DFT results

Pb3Mg2S3Se2 [R-3m, No. 166], +2% (10-10) biaxial strain, out-of-plane dimension fixed; HSE06; theoretical direct gap Eg,dir: 1.478 eV; total energy per atom referenced to zero strain: 8.097 meV/atom; mean in-plane stress (negative in compression): 2.581 GPa
Ag2YMgSi2 [P-3m1, No. 164]; r2SCAN; DOS within ~0.2 eV of EF: 0.311 states/eV per atom; Drude plasma energy ħω_p averaged over directions: 5.118 eV; intraband plasma energy for polarisation parallel to the basal plane: 4.781 eV; c-axis Drude plasma frequency: 5.732 eV; direction-averaged ρλ: 15.51 10⁻¹⁶ Ω m²; resistivity–mean free path product in the basal plane: 17.80 10⁻¹⁶ Ω m²
Pb2MgSe3 [P-3m1, No. 164], biaxially strained by -2.4% in the (0001) plane; PBEsol; total energy per atom referenced to zero strain: 8.009 meV/atom; mean in-plane stress (negative in compression): -2.103 GPa
bismuth tetroxide [C2/c, No. 15], -2.4% uniaxial deformation along [100], cell otherwise fixed; r2SCAN (remark: without LO-TO splitting); maximum zone-center phonon frequency (no LO-TO splitting): 683 cm⁻¹